| crystal | theory | ΔE_v (CaMoO4 relative to Ge2Sb2Te5) [eV] | ΔE_c (CaMoO4 relative to Ge2Sb2Te5) [eV] |
|---|---|---|---|
| tetragonal CaMoO4(001)/trigonal Ge2Sb2Te5(0001) heterojunction | r²SCAN+rVV10 with HSE06 band edges | -3.56 | 0.93 |